Formula  Space group  System  Theory  Constant-relaxation-time thermoelectric power for 10²⁰ electrons/cm³ at 300 K [μV K⁻¹]  p-type Seebeck coefficient S (CRTA, p = 10²⁰ cm⁻³, T = 300 K) [μV K⁻¹]
Bi2ClSe  R-3m  temperature: 300, doping: 20  a constant relaxation time in r²SCAN with spin-orbit coupling  -135  144